Computed values

rhombohedral As4Co4SeTe3 in R3, rhombohedral, in the unit cell of Ir4As4Te3Se | LDA | theoretical energy band gap 0.19 eV